Calculated properties

Task: estimate the PET-OMAD-S (machine-learned potential) result for trigonal Ca2SbCl in P3m1.
Answer: Voigt–Reuss–Hill shear modulus 8.47 GPa, Young's modulus E in the Hill approximation 23.24 GPa, elastic constant C11 49.09 GPa, elastic constant C12 20.96 GPa, elastic constant C13 20.10 GPa and elastic constant C33 49.90 GPa

Task: estimate the r2SCAN result for B substituting for N (next to 3 Hf and 3 Ti) in Hf2Ti3CN4 in R-3m (8.33% B).
Answer: DOS near EF (about ±0.4 eV) 0.314 states/eV per atom

Q: What does SevenNet-0 (machine-learned potential) give for orthorhombic GaIn4PAs4 in Imm2?
A: The average volume per atom is 28 Å3/atom.

Q: What does PBE give for a Ga-on-Al substitution (Ga(Al)) in hexagonal AlAu2Mg in P6_3/mmc (1 of 8 replaced)?
A: The lattice parameter a is 4.417 Å, the length of lattice vector c is 8.720 Å, the average of the 6 shortest interatomic distances from the doping site is 2.694 Å and the ΔV/V (per-atom volumes) is 0.260 %.

Q: What does PBE give for a Ba-on-Lu substitution (Ba(Lu)) in trigonal YLuO3 in P3m1 (1-in-6 doping, with +1% equibiaxial strain parallel to (0001))?
A: The M_tot per cell is 0.920 μB and the maximum local spin moment is 0.118 μB.

Q: What does PBE give for an ultrathin sheet of Nb2Ta2SeS3Te4?
A: The formation energy per atom is -0.7 eV atom⁻¹.

Q: What does AM05 give for a Ge-on-Si substitution (Ge(Si)) (6-fold site) in trigonal ReNbSi in P31m (1 of 9 replaced) (remark: doubtful: it includes the strain energy of another functional's geometry)?
A: The substitution energy is 1.2 eV.

Q: What does optB88-vdW give for an ultrathin sheet of orthorhombic BN in Fmm2 (2-layer-thick film)?
A: The cleaving energy is 0.6 J/m2.

Task: estimate the PBE+D3(BJ) result for a sheet of MoSe2 in P21/m (3 layers).
Answer: cleaving energy 0.5 J/m2

Q: What does PET-OMat-S (machine-learned potential) give for triclinic Pd2As3P in P1?
A: The average volume per atom is 20 Å3/atom.

Q: What does LDA give for Ga substituting for Ge in GeSb2STe3 in R3m (1 in 4) (remark: doubtful: it includes the strain energy of another functional's geometry)?
A: The substitution energy is -0.1 eV.

Q: What does PBE0@PBE give for a neutral native Se interstitial (Se(i)) in trigonal W3S4Se2 in P3m1 (36-atom supercell)?
A: The calculated largest energy gap near the Fermi level is 1.397 eV and the calculated energy gap between occupied and unoccupied states is 1.397 eV.

Task: estimate the PBE result for hexagonal NbP(11-20) surface in P-6m2 (film 11.6 angstroms in thickness).
Answer: DOS near EF (about ±0.2 eV) 0.539 states/eV per atom

Q: What does PBEsol give for monoclinic MoW2GeSi5(010) surface in Cm (film 4.6 angstroms in thickness)?
A: The surface energy γ is 2.3 J/m2.

Q: What does HSE06@PBE give for Sn2GeSiO8 in I-4?
A: The calculated largest energy gap near the Fermi level is 2.980 eV and the calculated energy gap between occupied and unoccupied states is 2.980 eV.

Q: What does LDA give for an ultrathin sheet of orthorhombic Hg2SiO4 in Fddd (2-layer-thick film)?
A: The EA is 4.4 eV.